Simulation summary

According to r²SCAN+rVV10, a (131)-oriented orthorhombic In5SnSb3Te surface (C222_1, no. 20) has a surface energy σ of 0.61 J/m². According to DFT-r2SCAN, a (01-18)-oriented palmierite-type Sr3V2O8 surface has a surface energy σ of 0.81 J/m². At the r²SCAN+rVV10 level, the (0001) surface of HfTiInN (P-3m1) shows a surface energy σ of 2.13 J/m². At the r²SCAN+rVV10 level, the (10-13) face of hexagonal strontium gallium germanide (SrGaGe) (P6_3/mmc, no. 194) shows a surface energy σ of 0.83 J/m². At the DFT-r2SCAN level, a (001)-oriented tetragonal intermetallic Sc3Ir4Zn surface (P4/mmm, no. 123) shows a surface energy σ of 2.19 J/m². According to r²SCAN+rVV10, a (010)-oriented orthorhombic LiGe2N3 surface (Cmc2_1, no. 36) has a surface energy σ of 1.83 J/m². At the DFT-r2SCAN level, a (1-11)-oriented triclinic Lu12Y11NbO26(O2)11 surface (P1, no. 1) shows a surface energy σ of 1.09 J/m². At the DFT-r2SCAN level, the (101) surface of La27Ir17Zn (P1) shows a surface energy σ of 0.78 J/m². At the DFT-r2SCAN level, the (110) surface of Au2Ge (Cmmm) shows a surface energy σ of 0.37 J/m². According to r²SCAN+rVV10, the (100) face of cubic titanium vanadium nitride (Ti7VN8) (Fm-3m, no. 225) has a surface energy σ of 1.79 J/m². According to r²SCAN+rVV10, a (021)-oriented monoclinic P surface (C2/m, no. 12) has a surface energy σ of 0.15 J/m². According to DFT-r2SCAN, a (211)-oriented cubic intermetallic Ca4MgCu surface (F-43m, no. 216) has a surface energy σ of 0.63 J/m². According to DFT-r2SCAN, the (111) surface of TiW3 (Fm-3m) has a surface energy σ of 3.34 J/m². At the r²SCAN+rVV10 level, the (110) surface of Cu3TaTe2Se2 (Cmm2) (remark: may be polar) shows a surface energy σ of 0.71 J/m². At the DFT-r2SCAN level, the (10-13) face of hexagonal barium silver phosphide (BaAgP) (P6_3/mmc, no. 194) shows a surface energy σ of 0.73 J/m². At the DFT-r2SCAN level, the (010) face of orthorhombic tungsten silicide (W2Si) (Fddd, no. 70) shows a surface energy σ of 2.75 J/m². At the DFT-r2SCAN level, a (0001)-oriented rhombohedral intermetallic Fe4CoAl2 surface (R-3m, no. 166) shows a surface energy σ of 2.17 J/m². At the DFT-r2SCAN level, a (110)-oriented tetragonal intermetallic Mn5Sn7 surface (I4mm, no. 107) shows a surface energy σ of 0.84 J/m². According to DFT-r2SCAN, a (111)-oriented bixbyite-type V2O3 surface (remark: may be polar) has a surface energy σ of 1.14 J/m². At the DFT-r2SCAN level, the (111) face of cubic neodymium ruthenium oxide (Nd2Ru2O7) (Fd-3m, no. 227) (remark: may be polar) shows a surface energy σ of 1.13 J/m². According to DFT-r2SCAN, the (10-14) face of rhombohedral potassium indium oxide (KInO2) (R-3m, no. 166) has a surface energy σ of 0.59 J/m². According to DFT-r2SCAN, the (015) face of orthorhombic niobium gallium carbide (Nb5GaC2) (Immm, no. 71) has a surface energy σ of 2.34 J/m². At the DFT-r2SCAN level, the (110) face of tetragonal rhenium aluminum germanide (ReAlGe) (I4mm, no. 107) shows a surface energy σ of 2.11 J/m². According to r²SCAN+rVV10, a (001)-oriented monoclinic ordered CdSiSb0.5As1.5 surface (C2, no. 5) has a surface energy σ of 0.75 J/m².